{"compound": "hexagonal MoTe2", "space_group": "P-6m2", "method": "r²SCAN and r²SCAN+rVV10", "static dielectric constant": 16.3, "observed": "MoTe2 (2H, P63/mmc): static permittivity 22.3 (in the basal plane, infrared reflectivity)"}
{"compound": "PdSnS3", "space_group": "C2/m", "method": "r²SCAN+rVV10 and r²SCAN", "position of the strongest infrared absorption band [cm⁻¹]": 307, "intensity of the strongest IR band [km/mol]": 338, "infrared intensity sum [km/mol]": 791, "wavenumber of the highest-lying longitudinal polar phonon [cm⁻¹]": 386}
{"compound": "aluminate sodalite WAl6Sr4O16", "space_group": "I-43m", "system": "mobile holes (h⁺)", "method": "HSE06+SOC", "peak thermoelectric power factor per relaxation time at 300 K [×10¹⁰ W/(m K² s)]": 5.2, "peak thermoelectric power factor per relaxation time at 600 K [×10¹⁰ W/(m K² s)]": 11, "peak thermoelectric power factor per relaxation time at 900 K [×10¹⁰ W/(m K² s)]": 14}
{"compound": "tetragonal CuDyOSe", "space_group": "P4/nmm", "method": "r2SCAN", "ΔEf [eV/atom]": -2.21}